* La3Te3S (R3c, no. 161): r2SCAN+rVV10 volumetric mass density 6.55 g/cm3, E_hull (compound itself excluded from the hull) 66 meV per atom, E_coh per atom 5.31 eV/atom, DOS at E_F 0.54 per eV per atom
* SrRhAl2 (Cmcm, no. 63): DFT-r2SCAN volumetric mass density 4.60 g/cm3, E_hull (compound itself excluded from the hull) 31 meV per atom, E_coh per atom 4.29 eV/atom, DOS at E_F 0.49 per eV per atom
* Ca7Mn8BTe8O48 (P1, no. 1): r2SCAN+U atomic volume 12 Å³/atom
* NaTl2NbO4 (Pmn21, no. 31): DFT-HSE06 atomic volume 23 Å³/atom
* MoCoGeAs (P21/m, no. 11): DFT-r2SCAN magnetization M 0.0 μB per atom
* BaSr(O2)2 (P-1, no. 2): DFT-r2SCAN volumetric mass density 5.09 g/cm3, E_coh per atom 4.60 eV/atom
* KB5C (P31, no. 144), H at an interstitial site (H_i): the study of a defect (r2SCAN+rVV10, against HSE06's band edges) defect formation energy for a midgap Fermi level, minimized over the allowed atomic chemical potentials 2.18 eV, ΔE_form(H_i, q = +1) at the VBM 1.13 eV
* Ba3In2O6 (R-3c, no. 167): DFT-r2SCAN ΔE_f -2.4 eV/atom
* InAlO3 (Pnma, no. 62): DFT-r2SCAN volumetric mass density 5.31 g/cm3, E_hull (compound itself excluded from the hull) 19 meV per atom, E_coh per atom 5.46 eV/atom
* Cu3S2 (R-3m, no. 166): DFT-PBEsol magnetization M 0.0 μB per atom
* (150)-oriented Pr2PdSn6 surface (Cmmm, no. 65): DFT-r2SCAN electron work function 3.6 eV
* (021)-oriented YThSi2 surface (Cmcm, no. 63): DFT-r2SCAN r2SCAN-calculated energy of nondissociative adsorption of N2 -1.27 eV